We ran GGA-PBEsol on proustite Ag3AsS3 (-1.5% axial strain in the [0001] direction) and found that its lattice constant a is 10.69 Å, its length of lattice vector c is 8.650 Å, its mass density is 5.762 g/cc, its mean NN distance is 2.351 Å, its shortest center-to-vertex distance in the As coordination polyhedron is 2.301 Å and its d_max from As to its first coordination shell is 2.301 Å. Experimentally, unstrained Ag3AsS3 (proustite, R3c) has a = 10.79, c = 8.69 Å and a density of 5.57 g/cm³ (298 K).
When GeSi3O8 (space group P312, no. 149) (ordered P312 structure with 38% unlike-atom pairs) is calculated with PBE+D3 (remark: doubtful: it includes the strain energy of another functional's geometry), the configurational energy (P3 ordering taken as zero) is -0.465 meV atom⁻¹.
When ScZn5 (space group P6/mmm, no. 191) (constrained to the ScNi5 lattice) is calculated with GGA-PBE, the N(E) within ~0.2 eV of E_F is 0.336 states/eV per atom.
We ran DFT-LDA on Pt5NiSi3 (space group Amm2) and found that its N(E) within ~0.2 eV of E_F is 0.216 states/eV per atom.